Crystal & Space group & Case & Method & Remark & Mean absolute local magnetic moment [μ_B] & Largest local magnetic moment magnitude [μ_B] \\
\hline
Co$_{2}$Si & No. 62 & random distribution of cobalt vacancies, 12.0 per 100 lattice sites, or 18% of the Co sites, begun with parallel moments & r2SCAN on PBEsol geometries & any ferromagnetism of this host is weak, and may not be real; a cell changed shape, which a film might not allow; this functional tends to overestimate metals' moments & 0.38 & 1.41 \\